{"formula": "CsRbClI", "sg": "R3m", "xc": "LDA", "formation energy [eV per atom]": -1.96}
{"formula": "KLaZr₂O₆", "sg": "Amm2", "xc": "LAK", "remark": "doubtful: it includes the strain energy of another functional's geometry", "formation energy [eV per atom]": -3.56}
{"formula": "CoMgCr₄O₈", "sg": "F4̄3m", "xc": "PBEsol", "remark": "not the ground state", "formation energy [eV per atom]": -1.94}
{"formula": "calcite-type gallium borate", "sg": "R3̄c", "xc": "PBEsol", "formation energy [eV per atom]": -2.23}
{"formula": "CuAu₂Sb₂", "sg": "I4/mmm", "xc": "r2SCAN+SOC", "remark": "doubtful: it includes the strain energy of another functional's geometry", "formation energy [eV per atom]": 0.36}
{"formula": "VNi₂", "sg": "I4/mmm", "xc": "PET-OMat-S (machine-learned potential)", "formation energy [eV per atom]": -0.21}
{"formula": "Sr2NbSnO6", "sg": "I4/m", "xc": "MACE-MPA-0 (machine-learned potential)", "formation energy [eV per atom]": -2.62}
{"formula": "ScAl₂B₅N₈", "sg": "Cm", "xc": "SCAN", "remark": "doubtful: it includes the strain energy of another functional's geometry", "formation energy [eV per atom]": -1.01}
{"formula": "Y₂ScGaN₄", "sg": "R3̄m", "xc": "r2SCAN", "formation energy [eV per atom]": -1.49}
{"formula": "theta-tantalum nitride", "xc": "PW91", "formation energy [eV per atom]": -1.17, "measured": "TaN (phase not stated): formation enthalpy -58.2 kcal/mol, or -1.26 eV/atom (298 K)"}
{"formula": "Cd2Mg2S3Se", "sg": "Pmm2", "xc": "PET-MAD-S 1.6+D3(BJ) (machine-learned potential)", "formation energy [eV per atom]": -1.24}
{"formula": "Ca₂ZnMoO₆", "sg": "I4/m", "xc": "LDA", "remark": "doubtful: it includes the strain energy of another functional's geometry", "formation energy [eV per atom]": -2.68}
{"formula": "HfTi₂RuO₈", "sg": "Pm", "xc": "r2SCAN", "formation energy [eV per atom]": -2.84}
{"formula": "magnesite (magnesium carbonate)", "sg": "R3̄c", "xc": "SCAN", "remark": "doubtful: it includes the strain energy of another functional's geometry", "formation energy [eV per atom]": -2.29, "measured": "formation enthalpy -1095.8 kJ/mol, or -2.2714 eV/atom (298 K)"}
{"formula": "SnSSe", "sg": "Pc", "xc": "PBE+D3", "remark": "doubtful: it relaxed to a cell whose proportions differ from the given one's by over 8%", "formation energy [eV per atom]": -0.31}
{"formula": "PbHg₂ZnTe₄", "sg": "Pmm2", "xc": "SevenNet-0 (machine-learned potential)", "formation energy [eV per atom]": -0.29}
{"formula": "MnVNP", "sg": "Cc", "xc": "rev-vdW-DF2", "remark": "doubtful: it includes the strain energy of another functional's geometry", "formation energy [eV per atom]": -0.62}
{"formula": "bismuth(III) sulfide", "case": "ultrathin sheet", "xc": "PBE", "formation energy [eV per atom]": -0.34}
{"formula": "ScV2N2Cl", "sg": "P-6m2", "xc": "TPSS", "remark": "doubtful: it includes the strain energy of another functional's geometry", "formation energy [eV per atom]": -1.07}
{"formula": "TiZrO₄", "sg": "P2₁/m", "xc": "LDA", "formation energy [eV per atom]": -3.62, "measured": "TiZrO4 (Pbcn): formation enthalpy -2024.1 kJ/mol, or -3.4964 eV/atom (298 K)"}
{"formula": "Mg₃Hg₂ZnS₆", "sg": "P3m1", "xc": "PET-OMAD-S (machine-learned potential)", "formation energy [eV per atom]": -0.90}
{"formula": "NaS", "sg": "Pm-3m", "xc": "PBE", "formation energy [eV per atom]": -0.47, "measured": "NaS (P-62m): formation enthalpy -48.1 kcal/mol (298 K)"}
{"formula": "InAg₇O₄", "sg": "C2/m", "xc": "PBE", "formation energy [eV per atom]": -0.15}
{"formula": "ZnTiH₆", "sg": "Imma", "xc": "PET-OMat-S (machine-learned potential)", "remark": "doubtful: it relaxed to a cell whose proportions differ from the given one's by over 8%", "formation energy [eV per atom]": 0.13}